Calculated properties

[r²SCAN] AlCZr3 in Pm-3m, cubic: formation energy = -0.60 eV per atom
[r²SCAN] Mg5Nb4O15 in P1, triclinic: formation energy = -2.95 eV per atom
[r²SCAN] Fe3MnN4 in Pmc21, orthorhombic: formation energy = -0.20 eV per atom
[r²SCAN] Ru7Sc8Te2 in Pma2, orthorhombic: formation energy = -0.61 eV per atom
[r2SCAN+rVV10] CdSe7Sn3 in R-3, rhombohedral: formation energy = -0.46 eV per atom
[r²SCAN] PbTiI6 in P-3m1: formation energy = -0.83 eV per atom
[r²SCAN] AgCu2Se2TaTe2 in Cmm2, orthorhombic: formation energy = -0.44 eV per atom
[r2SCAN+U] As2NiO6 in P-31m, trigonal: formation energy = -1.42 eV per atom
[r²SCAN] BiAsO3 in P-1: formation energy = -1.29 eV per atom
[PBE0] Ca11Ge2Li2Mg21O36 in P3m1, trigonal: formation energy = -2.65 eV per atom
[r2SCAN+rVV10] BaBi2O4 in C2/m, monoclinic: formation energy = -1.88 eV per atom
[HSEsol] Lu17Al15O48 in P-1: formation energy = -3.55 eV per atom
[r²SCAN] CNi3W3 in Fd-3m, cubic: formation energy = -0.02 eV per atom
[r²SCAN] CoFe3Si4 in R3, rhombohedral: formation energy = -0.34 eV per atom
[r²SCAN] PPtSc in Pnma, orthorhombic: formation energy = -1.35 eV per atom
[r2SCAN+rVV10] CdS in P63/mmc: formation energy = -0.66 eV per atom [lab value: CdS (ZnS type): formation enthalpy -162 kJ/mol]
[r²SCAN] AlMgNaTe4Zn in I-4, tetragonal: formation energy = -0.78 eV per atom
[r2SCAN+rVV10] RhPdZnIn in F-43m: formation energy = -0.53 eV per atom
[r²SCAN] C14CuHf7Ta14 in R-3, rhombohedral, without spin polarization: formation energy = -0.73 eV per atom
[r2SCAN+U] MgO in Fm-3m, cubic: formation energy = -3.05 eV per atom [lab value: formation enthalpy -601.6 kJ/mol]
[r²SCAN] C14Cr3CuTi12 in I4/m, tetragonal, without spin polarization: formation energy = -0.64 eV per atom
[r2SCAN+rVV10] ordered BeTe0.5Se0.5 in Pmc21, orthorhombic: formation energy = -0.66 eV per atom
[r²SCAN] Pt2Zn5Al in P4/mmm: formation energy = -0.49 eV per atom
[r2SCAN+rVV10] As8Bi23MoTe24 in Cm, monoclinic: formation energy = -0.12 eV per atom